Simulation summary

Ba2TiSnO6 [P4/mmm], at 8 GPa
functional: rigid-ion Morse (force field)
volume: 13 Å³/atom